{"compound": "3C-CSi", "space_group": "F-43m, No. 216", "system": "Cu_Si center, 3C polytype, charge -1, spin 1, about C3v symmetry, nucleus: C with 4 Si at 1.88 to 1.90 Å, 4.77 Å from the atom with the most spin, mean of 6 alike", "method": "PBEsol on HSE06 geometries", "isotropic ¹³C hyperfine coupling constant [MHz]": 6.58, "¹³C anisotropic hyperfine parameter b (A∥ = a + 2b) [MHz]": 1.85, "integrated spin magnetization in the atom's Voronoi volume [electrons]": 0.034}